Na4ScPu3Se8 (R-3m) was studied in r2SCAN+rVV10 shifted to the HSE06 gap, where its refractive index in the long-wavelength limit equals 2.45, its electronic contribution to the dielectric constant equals 5.99, its index of refraction at 589 nm equals 2.95, its long-wavelength refractive-index anisotropy equals 0.290, its refractive-index anisotropy at 589 nm equals 0.769 and its absorption threshold for vertical transitions at α = 1 μm⁻¹ equals 2.01 eV.

Within DFT (r2SCAN), monoclinic Ba2LaIrO6 (C2/m, #12) is found to have a d ln μ/d ln V of the magnetic moment μ of 0.08 and a hydrostatic bulk modulus of 134 GPa.

Within r2SCAN+U, trigonal RaFeAtO6 (P312, #149) is found to have a cell volume per atom of 16.6 Å³/atom.

Within DFT (r2SCAN), hexagonal Ba3InRh2O9 (P6_3/mmc, #194) is found to have a zz component of the In electric-field-gradient tensor in its principal axis system of 0.60 ×10²¹ V/m², an EFG asymmetry (In) of 0.55, an In quadrupolar coupling magnitude of 11.3 MHz, a frequency of the uppermost In NQR line of 1.83 MHz, a zz component of the Rh electric-field-gradient tensor in its principal axis system of 0.80 ×10²¹ V/m² and an EFG asymmetry (Rh) of 0.72.